First-principles data

At the HSE06 hybrid DFT level, a Ga dangling bond (backed by three As) with added OH near the interface of Al2O3 on In0.5Ga0.5As(110) (depth 1.1 Å in In0.5Ga0.5As from interface 1, upper In0.5Ga0.5As(110)/Al2O3 interface) (remark: one site in one model; the site was built around H, so may be tight; a lower structure may be missing; the passivant also bonds to other atoms; not checked against measurements) shows a passivation energy with atoms taken from or released to O2 and H2 molecules, EF at mid-gap of In0.5Ga0.5As (negative exothermic) of -3.42 eV and a passivation energy ΔE_pass with H2O as precursor and 1/2 H2 as by-product (negative = exothermic), EF at midgap of In0.5Ga0.5As of -0.81 eV.